{"formula": "hexagonal indium nitride", "case": "La atom occupying an In lattice site (La_In), charge state 0, defect concentration 1×10²⁰ cm⁻³, T = 300 K, within the RTA", "xc": "PBEsol (partly with r²SCAN force constants) + T-matrix and Boltzmann transport", "remark": "the same calculation in r2SCAN missed its lab check; the host's gap nearly or wholly closes in this functional", "vibrational frequency below which modes carry 50% of the phonon heat flux [THz]": 2.8, "Λph at 50% cumulative κph [nm]": 180}
{"formula": "amorphous Ga-Zn-O with Ga:Zn = 2:1", "case": "nearest metal to an H on metal at an O vacancy holding one H (charge -1; with two electrons trapped on metals)", "xc": "LAK ΔSCF on r²SCAN geometries", "remark": "not checked against measurements; a learned potential made the glass; some sites may ionize in a larger cell; some sites include a lasting rearrangement of the glass", "Ga 2p binding energy shift scatter (1σ, 20 sites where the selected atom is Ga) [eV]": 0.37}